DFT results

CdHgSe2 (R3m), -1% biaxial strain in the (0001) plane | r²SCAN | lattice parameter along the a axis 4.320 angstrom | c 21.51 angstrom | density ρ 6.747 g cm⁻³ | average nearest-neighbor distance ⟨d$_{NN}$⟩ 2.656 angstrom | shortest Se–X distance (X in the first shell) 2.649 angstrom | maximum first-shell bond length around selenium 2.672 angstrom
V$_{2}$H (C2/m), (001)-plane biaxial strain: -1.5% | AM05 | density of states within about 0.2 eV of the Fermi energy 0.736 states/eV per atom | mean carrier speed at the Fermi energy 3.385 10⁵ m/s
RbAlO$_{2}$ (Fd$\bar{3}$m), keeping the CsAlO$_{2}$ lattice | DFT-LDA | calculated band gap E$_{g}$ 3.30 eV
WMoS4, sheet, +0.75% uniaxial strain in its plane, at right angles to a shortest lattice vector | GGA-PBEsol | calculated band gap E$_{g}$ 1.79 eV